{"formula": "indium gallium nitride In5Ga2N7", "sg": "#160", "xc": "HSE06", "calculated smallest direct gap [eV]": 0.887}
{"formula": "Sn4S6SeTe", "sg": "#156", "case": "fixed Zr4S6SeTe cell", "xc": "LAK", "density of states N(E) averaged over approximately E_F ± 0.4 eV [states/eV per atom]": 0.135}
{"formula": "MnCoGe", "sg": "P63/mmc", "case": "-1.5% uniaxial strain along [11-20]", "xc": "HSE06", "remark": "doubtful", "cell volume per atom [Å3/atom]": 13.2}
{"formula": "In2Co2Ir2ZrHf", "sg": "#115", "xc": "PBEsol+DMFT", "largest persistent d-electron local moment in the paramagnet [Bohr magnetons]": 0.803, "largest instantaneous d-shell magnetic moment [Bohr magnetons]": 1.552, "quasiparticle mass enhancement factor m*/m_b": 2.463}
{"formula": "Cu3Au-type Cu3Pt", "case": "+3% [110] uniaxial strain", "xc": "HSE06", "density of states N(E) averaged over approximately E_F ± 0.2 eV [states/eV per atom]": 0.251, "E_strained − E_unstrained [meV per atom]": 5.577, "applied uniaxial stress (σ > 0 for tension) [GPa]": 4.306}
{"formula": "cesium ruthenium oxide Cs4RuO4", "sg": "#12", "xc": "PBEsol", "remark": "doubtful: the gap is so narrow that the bands may be inverted", "conduction-band effective mass [mₑ]": 2.92}
{"formula": "TaV3O8", "sg": "R-3", "case": "on the lattice of TaIr3O8", "xc": "r2SCAN", "transverse elastic wave velocity in the polycrystal [km s⁻¹]": 2.751, "elastic Debye temperature θ_D [K]": 430.6}
{"formula": "Nb-Ag compound Nb3Ag", "sg": "#223", "xc": "r2SCAN", "isotropic Poisson ratio (VRH)": 0.360, "speed of sound (longitudinal, polycrystalline) [km s⁻¹]": 5.217, "transverse elastic wave velocity in the polycrystal [km s⁻¹]": 2.440, "elastic Debye temperature θ_D [K]": 313.1}
{"formula": "PbPt2S3Se3", "sg": "Cm", "xc": "LDA", "remark": "doubtful: it includes the strain energy of another functional's geometry", "E_form [eV atom⁻¹]": -0.36}
{"formula": "barium tin oxide Ba3Sn2O7", "sg": "#65", "case": "(100) in-plane biaxial strain of -0.8%", "xc": "r2SCAN", "cell volume per atom [Å3/atom]": 15.6}
{"formula": "V-Au compound VAu4", "sg": "#12", "case": "(100) in-plane biaxial strain of +1%", "xc": "HSE06", "calculated energy gap [eV]": 0.00}
{"formula": "lithium calcium ruthenium oxide LiCa2RuO6", "sg": "#87", "xc": "r2SCAN", "cell volume per atom [Å3/atom]": 11.0}